* Pd3In [P63/mmc], (0001) surface, 20.4 Å film: DFT-r2SCAN average DOS within approximately ±0.2 eV of the Fermi level 0.702 states/eV per atom
* Ca2H3F [Pmc21]: N12 energy of mixing ΔE_mix (reference states: CaF2 and CaH2, both in space group Pnma) 18.63 meV atom⁻¹
* In3Pd2Sr2 [C2/m]: DFT-HSE06 (remark: doubtful: it includes the strain energy of another functional's geometry) E_form -0.71 eV/atom
* Se6TeTi2 [C2/m]: r2SCAN+D3(BJ)+SOC (remark: doubtful: the gap is so narrow that the bands may be crossed or inverted) calculated direct band gap 0.261 eV
* Mo3V5 (1 1 0) [P4/mmm], 8.5-Å-thick slab: DFT-r2SCAN nearest-neighbor distance averaged over all atoms 2.528 Å, film thickness measured between the outermost atomic centers 6.447 Å, shortest interatomic distance 2.486 Å
* CuMoRh2 [I4/mmm]: DFT-PBEsol (remark: doubtful: it relaxed to a cell whose proportions differ from the given one's by over 8%) average DOS within approximately ±0.4 eV of the Fermi level 0.637 states/eV per atom, VRH shear modulus G 111.9 GPa, Young's modulus (Voigt–Reuss–Hill average) 295.2 GPa, ν_VRH 0.319, polycrystalline longitudinal elastic wave velocity v_l 6.096 km/s, transverse elastic wave velocity in the polycrystal 3.145 km/s
* Au4Ca5Ge (1 1 0) [P4/mmm], 10.0-Å-thick slab: r2SCAN+SOC E_vac − E_F 2.96 eV
* RhClI2 [C2/m], sheet, 2 layers: HSE06+D3 nearest-neighbor distance averaged over all atoms 2.501 Å, vertical distance between the top and bottom atoms 9.609 Å, average layer spacing d_avg 6.625 Å
* B2Cd2O5 [P-1], Hg_B (site 1 of 2), 1 out of 8: DFT-HSE06 energy of substitution 8.20 eV
* Heusler InMnPd2 (1 1 0), 4.5-Å-thick slab: DFT-r2SCAN surface energy γ 1.18 J/m^2
* rock-salt AgBr [Fm-3m]: DFT-r2SCAN a-axis lattice constant 5.784 Å [observed: a = 5.78 Å (cubic)]
* Ca3MgOS3 [Amm2]: DFT-r2SCAN mean interatomic distance between sulfur and its 6 nearest neighbouring atoms 2.795 Å
* BaCa2Mg2In2 [R-3m], (11-20) surface, 7.6 Å film: DFT-PBEsol calculated VBM–CBM gap 0.00 eV
* B1 SbU, neutral U_Sb, Sb-rich limit, 32-atom supercell: DFT-r2SCAN (remark: doubtful: it includes the strain energy of another functional's geometry) formation enthalpy 4.99 eV
* Hf2N3Y, (11-20) slab, approximately 10 Å thick, indexed in the ordered unit cell, with Er on the outermost Y sites: DFT-PBEsol (remark: doubtful) spin polarization near the Fermi level -41.28 %
* K2SCl6 [C2/m], Ga substituting for S, 1 in 4: DFT-HSE06 calculated largest energy gap near the Fermi level 2.791 eV, calculated energy of the lowest unoccupied state relative to the highest occupied state 0.000 eV
* L10 IrNb, Li_Ir, 1 out of 16: DFT-PBEsol energy of substitution 1.73 eV
* S3SeZn4 [Cm], neutral Va_Se (site 1 of 2), pure-element reservoirs, 32-atom supercell: DFT-PBEsol formation enthalpy 3.26 eV
* GePtSn [F-43m], neutral Ge_Sn, simulation box of 24 atoms: WC average DOS within approximately ±0.4 eV of the Fermi level 0.415 states/eV per atom
* HfPd2Pt [Cmcm]: PET-MAD-S 1.6 (machine-learned potential) VRH shear modulus G 71.09 GPa, Young's modulus (Voigt–Reuss–Hill average) 189.4 GPa, ν_VRH 0.332, polycrystalline longitudinal elastic wave velocity v_l 4.309 km/s, transverse elastic wave velocity in the polycrystal 2.160 km/s, Debye characteristic temperature from elastic data 286.4 K
* AlAu3In (0 1 0) [P2_1/m], 6.4-Å-thick slab: PET-MAD-S 1.6 (machine-learned potential) surface energy γ 0.85 J/m^2
* CrPt7 [P-1]: DFT-HSE06 net spin moment 0.18 Bohr magnetons per atom
* AgBiIn (0 0 1) [Immm], 5.9-Å-thick slab: vdW-DF3-opt1 average DOS within approximately ±0.2 eV of the Fermi level 0.822 states/eV per atom
* BiF6Na [R-3], Ba_Na, 1 out of 4: SCAN+rVV10 (remark: doubtful: it includes the strain energy of another functional's geometry) energy of substitution -3.86 eV